Calculated properties

At the HSE06 on r2SCAN geometries level, a Ga atom (neighbours O at 1.81, 1.86, 1.91 and 1.92 Å; nearest metal Ga at 2.78 Å; 2.18 Å from the defect) at an O vacancy (charge +2; the missing O was bonded to 3 Ga; nearest metals Ga at 2.2 Å, Ga at 2.2 Å, Ga at 2.8 Å, Ga at 3.3 Å and Zn at 3.4 Å) in amorphous Ga-Zn mixed oxide with a molar Ga-to-Zn ratio of 2:1 (remark: such values missed their lab check; a learned potential made the glass; includes a lasting rearrangement of the glass) shows a ⁷¹Ga NMR quadrupolar coupling parameter C_Q of 39.9 MHz and an asymmetry η$_Q$ of the quadrupole coupling tensor of 0.47.
At the HSE06 on r2SCAN geometries level, a Ga atom (bonded to 5 O; 3.93 Å from the defect) at interstitial H (charge +1; as a hydroxyl; nearest metals In at 2.5 Å, Ga at 2.5 Å, In at 2.6 Å, Ga at 3.0 Å and Ga at 3.0 Å) in amorphous In-Ga-Zn oxide (In:Ga:Zn = 1:2:1) (remark: such values missed their lab check; a learned potential made the glass; includes a lasting rearrangement of the glass) shows a ⁷¹Ga NMR quadrupolar coupling parameter C_Q of 10.2 MHz.
According to r2SCAN with semicore states, a Ga atom (bonded to 4 O at 1.84 to 1.86 Å) in InGaZnO$_4$ in a low-density amorphous state at 5.24 g/cm³ (defect-free, melt-quenched sample 4) (remark: such values missed their lab check; a learned potential made the glass) has a ⁷¹Ga NMR quadrupolar coupling parameter C_Q of 9.6 MHz.
At the LAK on r2SCAN geometries level, a Ga atom (bonded to 4 O; 2.90 Å from the defect) at interstitial H (charge -1; as H on metal; nearest metals In at 1.8 Å, Zn at 2.0 Å, In at 2.8 Å, Ga at 2.9 Å and Zn at 3.2 Å) in amorphous multicomponent oxide with In, Ga and Zn cations in a mole ratio of 1:3:2 (remark: such values missed their lab check; a learned potential made the glass; usually not the lowest form at this charge) shows a ⁷¹Ga NMR quadrupolar coupling parameter C_Q of 12.3 MHz.
At the HSE06 on r2SCAN geometries level, a Ga atom (neighbours O at 1.85, 1.87, 1.87 and 1.88 Å; nearest metal In at 3.17 Å; 3.57 Å from the defect) at interstitial H (charge +1; as a hydroxyl; nearest metals Ga at 2.3 Å, Ga at 2.3 Å, Zn at 2.4 Å, Zn at 2.5 Å and In at 2.6 Å) in amorphous In-Ga-Zn oxide (In:Ga:Zn = 2:2:1) (remark: such values missed their lab check; a learned potential made the glass; includes a lasting rearrangement of the glass) shows a ⁷¹Ga NMR quadrupolar coupling parameter C_Q of -13.8 MHz and an asymmetry η$_Q$ of the quadrupole coupling tensor of 0.63.
At the LAK on r2SCAN geometries level, a Ga atom (bonded to 4 O; to 5 O without the defect; 2.85 Å from the defect) at interstitial H (charge +1; as a hydroxyl; nearest metals Ga at 2.4 Å, In at 2.7 Å, In at 2.7 Å, Ga at 2.9 Å and Ga at 3.1 Å) in amorphous multicomponent oxide with In, Ga and Zn cations in a mole ratio of 4:1:1 (remark: such values missed their lab check; a learned potential made the glass) shows a ⁷¹Ga NMR quadrupolar coupling parameter C_Q of 18.3 MHz.
According to LAK on r2SCAN geometries, a Ga atom (bonded to 5 O; 2.40 Å from the defect) at an O vacancy holding two H (charge +2; as one H on metal and a hydroxyl; the missing O was bonded to 1 In and 2 Ga; nearest metals Ga at 2.0 Å, In at 2.0 Å, Ga at 2.5 Å, Zn at 3.5 Å and Ga at 3.5 Å) in amorphous multicomponent oxide with In, Ga and Zn cations in a mole ratio of 2:3:1 (remark: such values missed their lab check; a learned potential made the glass) has a ⁷¹Ga NMR quadrupolar coupling parameter C_Q of -14.7 MHz.
At the r2SCAN with semicore states level, a Ga atom (bonded to 4 O at 1.80 to 1.98 Å) in amorphous Ga-Zn mixed oxide with a molar Ga-to-Zn ratio of 5:1 (defect-free, melt-quenched sample 2) (remark: such values missed their lab check; a learned potential made the glass; the sign means little, as η is near 1) shows a ⁷¹Ga NMR quadrupolar coupling parameter C_Q of 26.2 MHz.